DFT results

cubic gallium arsenide (GaAs) [F-43m], O interstitial at the As-core 90° Shockley partial dislocation, Burgers vector 1/6⟨112⟩, line along ⟨110⟩, glide plane (111), core structure: glide set, with the double-period reconstruction, one defect per 16.0 Å of line by HSE06 on r²SCAN geometries (remark: the same calculation in r2SCAN missed its lab check in Si) -> binding energy to the dislocation (positive if they attract, charge 0) 1.05 eV, binding energy to the dislocation (positive if they attract, charge -2) 2.07 eV
cubic silicon (Si) [Fd-3m], He interstitial at the 30° Shockley partial dislocation, Burgers vector 1/6⟨112⟩, line along ⟨110⟩, glide plane (111), core structure: glide set, with its core atoms paired along the line, one defect per 15.4 Å of line by dielectric-dependent r²SCAN hybrid on r²SCAN geometries (remark: the same calculation in r2SCAN missed its lab check) -> binding energy to the dislocation (positive if they attract, charge 0) 0.71 eV
cubic silicon carbide (SiC) [F-43m], substitutional B on the Si site at the C-core 90° Shockley partial, Burgers vector 1/6⟨112⟩, line along ⟨110⟩, glide plane (111), core structure: glide set, with the double-period reconstruction, one defect per 12.3 Å of line by HSE06 on r²SCAN geometries (remark: the same calculation in r2SCAN missed its lab check in Si) -> binding energy to the dislocation (positive if they attract, Fermi level 0.55 eV above the valence band) 1.77 eV, binding energy to the dislocation (positive if they attract, Fermi level 2.23 eV above the valence band) 0.54 eV
cubic germanium (Ge) [Fd-3m], Ag interstitial at the 90° Shockley partial dislocation, Burgers vector 1/6⟨112⟩, line along ⟨110⟩, glide plane (111), core structure: glide set, with the double-period reconstruction, one defect per 16.1 Å of line by dielectric-dependent r²SCAN hybrid on r²SCAN geometries (remark: the same calculation in r2SCAN missed its lab check in Si; an electronic state is unsure) -> binding energy to the dislocation (positive if they attract, charge +1) 0.96 eV